DFT results

formula, symmetry, case, theory, remark, result
ErLiSe2, "R-3m, #166", "(10-17) facet, a half-occupied layer of Li termination above Se, from the bulk band edges", r²SCAN, 4f levels left out, E_vac − E_VBM 5.24 eV
Ga2InSb3, "Cc, #9", "Ni(Ga) center, site 4a at 0.0 0.42 -0.0, in the growth that favours it most", r²SCAN+rVV10 with HSE06 band edges, -, formation energy in the 0 charge state with the Fermi level at the valence band maximum 1.52 eV; formation energy in the -1 charge state with the Fermi level at the valence band maximum 1.64 eV; formation energy in the -2 charge state with the Fermi level at the valence band maximum 2.33 eV; formation energy in the -3 charge state with the Fermi level at the valence band maximum 3.48 eV
potassium molybdate (K2MoO4), "C2/m, #12", "(001) facet, O termination above O and K", r²SCAN, -, "shift of the outer O atoms toward the vacuum, relative to the slab midplane -0.07 Å"
spinel zinc manganite, -, "(001) facet, a half-occupied layer of Zn termination above Mn2O4", r²SCAN+U, -, μ_loc (topmost Mn atoms) 3.23 μ_B
Fe6Ge5, "C2/m, #12", "(110) facet, a half-occupied layer of FeGe termination above Ge and, on the other side, a half-occupied layer of FeGe termination above 2 Ge", r²SCAN, -, γ_avg 1.41 J m-2; azimuthally averaged mean surface stress (tensile > 0) 1.7 N/m
CdMgTe2, "Pmn2_1, #31", "F(Te) center, site 2a at 0 0.08 0.37", r²SCAN+rVV10 with HSE06 band edges, -, (+/-) transition level above the valence band 1.54 eV; (+/-) transition level below the conduction band 0.81 eV
Hg3Rb2S4, "Ibam, #72", -, r²SCAN+rVV10, -, formation energy per atom -0.71 eV per atom
Cu2LuO4, "I4_1/a, #88", "(211) facet, Cu termination above O, from the bulk band edges", HSE, -, E_vac − E_VBM 5.15 eV
RhSbS3, "Pnma, #62", "Cl(S) center, site 4c at 0.17 0.25 0.49", r²SCAN with HSE06 band edges, -, (+/0) donor level above the valence band 1.23 eV; (+/0) donor level below the conduction band 0.01 eV
Ba6Te3SeS2, "C2/m, #12", Va(Se) center, HSE, further charges may be stable, (2+/+) double donor level above the valence band 1.18 eV; (2+/+) double donor level below the conduction band 1.17 eV; (+/0) donor level above the valence band 2.23 eV; (+/0) donor level below the conduction band 0.12 eV
β-gallium oxide, -, "Br(O) center, site 4i at 0.16 0 0.61", r²SCAN with HSE06 band edges, further charges may be stable, (+/0) donor level below the conduction band 0.03 eV
Rh2NdGe2, "I4/mmm, #139", "(101) facet, a half-occupied layer of Nd termination above Rh", r²SCAN, -, "shift of the outer Nd atoms toward the vacuum, relative to the slab midplane -0.25 Å"